Simulation summary

PBEsol gives the (110) surface of tetragonal Ti₂WRh (P4/mmm) (slab thickness = 4.4 Å) a surface formation energy of 2.6 J m-2.
PBEsol predicts that the (001) surface of tetragonal Ir₈Pd (I4/mmm) (slab thickness = 5.7 Å) has a surface formation energy of 3.1 J m-2.
EAM (force field) predicts that the (101) surface of Ni2Cu (I41/amd) (10.3 Å film) has a surface formation energy of 3.1 J m-2.
HSEsol predicts that the (11-20) surface of rhombohedral Hf₂CSn (R3m) (slab thickness = 4.9 Å) (remark: doubtful: it includes the strain energy of another functional's geometry) has a surface formation energy of 2.3 J m-2.
mBEEF gives the (100) surface of tetragonal Zr₂AgAl (I4/mmm) (slab thickness = 8.6 Å) (remark: doubtful: it includes the strain energy of another functional's geometry) a surface formation energy of 1.5 J m-2.
HSE12s gives the (110) surface of Mg3PtAu2 (P4/mmm) (9.0 Å film) (remark: doubtful: it includes the strain energy of another functional's geometry) a surface formation energy of 1.0 J m-2.
MS-B86bl predicts that the (11-20) surface of trigonal ZrNb₃CN₃ (P3m1) (slab thickness = 6.1 Å) (remark: doubtful: it includes the strain energy of another functional's geometry) has a surface formation energy of 2.6 J m-2.
PBEsol predicts that the (100) surface of orthorhombic perovskite ZnGeO₃ (slab thickness = 7.6 Å) has a surface formation energy of 1.1 J m-2.
PET-OMAD-S (machine-learned potential) predicts that the (110) surface of TiV3 (Cmcm) (9.9 Å film) has a surface formation energy of 2.2 J m-2.
MEAM (force field) gives the (001) surface of MnCo8 (I4/mmm) (5.2 Å film) a surface formation energy of 2.1 J m-2.
LDA predicts that the (010) surface of Ba2SrSn2Sb4 (C2/m) (8.0 Å film) (remark: doubtful: it includes the strain energy of another functional's geometry) has a surface formation energy of 0.6 J m-2.
PET-MAD-S 1.6 (machine-learned potential) predicts that the (10-11) surface of In6Al7 (R-3m) (9.5 Å film) has a surface formation energy of 0.6 J m-2.
PET-OMat-S (machine-learned potential) predicts that the (100) surface of Sc2Cu2Zn3 (C2/m) (4.2 Å film) has a surface formation energy of 1.2 J m-2.
PBEsol gives the (10-10) surface of hexagonal Mn₅Si (P-62m) (slab thickness = 7.3 Å) (remark: doubtful) a surface formation energy of 3.1 J m-2.
PBEsol predicts that the (10-10) surface of rhombohedral In₅Bi (R32) (slab thickness = 9.9 Å) (remark: doubtful: the cells may differ in a second way, such as a distortion that only some of them made, so their differences needn't come from the stated change) has a surface formation energy of 0.4 J m-2.
PET-MAD-S 1.6 (machine-learned potential) predicts that the (100) surface of tetragonal BaAg₂InSe₄ (I-42m) (slab thickness = 7.2 Å) has a surface formation energy of 0.4 J m-2.